Computed values

formula; space group; case; method; remark; result
SrCdSi; I-4m2; -; PET-MAD-S 1.6 (machine-learned potential); -; formation energy -0.40 eV/atom
PtAu2; C2/m; uniaxial ε_[100] = +2.4%, ε⊥ = 0; r²SCAN; without LO-TO splitting; highest zone-center phonon 146 cm-1
TaNi2Al; P4/mmm; -; PET-OMat-S (machine-learned potential); -; lowest optical phonon at the zone centre (negative if imaginary) 133.6 cm⁻¹
In4P2AsSb; I-42m; -; rMGGAC; -; electron effective mass 0.11 m_e